Q: What does DFT (PBEsol) give for Rh_3 on F-terminated TiN(111), F filling every site of the next N layer (lowest-energy configuration found, surface reaction allowed) (remark: the same calculation in r2SCAN+rVV10 missed its lab check; it reacts with the surface, and a lower structure may well be missing; an idealized termination)?
A: The −E_form per atom of the adsorbed cluster, relative to isolated adatoms (positive = stable) is 1.24 eV, the per-atom energy with the bulk metal as zero is 2.40 eV and the Eb/n relative to isolated gas-phase atoms (positive = bound) is 4.28 eV.

Task: estimate the r2SCAN+rVV10 result for a free-standing wurtzite (P6_3mc) ZnO(0001) slab with 6 cation layers (2×2 slab, Cl⁻ on the positive side and H⁺ on the negative side, each at a coverage of 2 per 36 Å²) (remark: not checked against measurements).
Answer: average bond length d_avg in cation layer 1 counted from the face on the positive side of the polarization 2.130 Å, average bond length d_avg in cation layer 2 counted from the face on the positive side of the polarization 1.974 Å, average bond length d_avg in cation layer 3 counted from the face on the positive side of the polarization 1.972 Å, average bond length d_avg in cation layer 4 counted from the face on the positive side of the polarization 1.971 Å, average bond length d_avg in cation layer 5 counted from the face on the positive side of the polarization 1.972 Å and average bond length d_avg in cation layer 6 counted from the face on the positive side of the polarization 1.956 Å